monoclinic Sn3SiO8 [C2] by DFT-PBEsol -> calculated band gap 2.17 eV
tetragonal Zn4SnSiO8 [I-4], neutral zinc vacancy defect (Vac_Zn), 28-atom supercell by DFT-PBEsol -> net spin moment of the cell 2 μB, largest spin moment on one atom 0.260 μB
zinc-blende tantalum(IV) carbide, (110) facet, 8.5 Å thick layer by WC -> density of states within about 0.2 eV of the Fermi level 0.344 states/eV per atom
HfZrSi2O8 [I-4], Cl substituting for O (site 1 of 2), 1 in 16 by DFT-PBEsol -> lattice constant a 4.826 Å, lattice constant c 10.51 Å, mean distance from the doped site to its nearest neighbour 2.261 Å, change in volume per atom 5.201 %
hcp gold, (0001) facet, 7.3 Å thick layer by DFT-r2SCAN -> work function 5.30 eV; vs experiment: Au (Fm-3m): work function 5.1 eV (approximate)
monoclinic In2GeSiO7 [Cm], nitrogen at the oxygen position (N_O) (site 4 of 5), site fraction 1/21 by DFT (LDA) (remark: doubtful) -> calculated widest gap near the Fermi level 0.958 eV
Ni2In-type MnNiGe by DFT-PBE -> volume 12.6 Å³/atom
HfZrSe4 [C2/m], sheet, 1 layer by optB88-vdW -> cleavage energy 0.37 J/m2
tetragonal Na4SSe [P4/mmm], (101) facet, 3.8 Å thick layer by AM05 -> surface energy 0.25 J/m2
tetragonal PtHg2 [P4/mmm], cobalt at the platinum position (Co_Pt), site fraction 1/8 by DFT-r2SCAN -> substitution energy 1.11 eV
CoNi2, (0001) film, about 12 Å thick ({111} on the underlying cubic axes), with Ru for the outermost Ni by DFT (LDA) -> density of states within about 0.2 eV of the Fermi level 1.447 states/eV per atom, spin polarisation near the Fermi level -25.94 %, largest spin moment on one atom 1.101 μB
epsilon-Ag3Sn, zinc at the silver position (Zn_Ag) (site 1 of 2), doped with 8.33% zinc by DFT-PBEsol (remark: doubtful: the k-mesh, or the interpolation on it, may be too coarse) -> density of states within about 0.4 eV of the Fermi level 0.255 states/eV per atom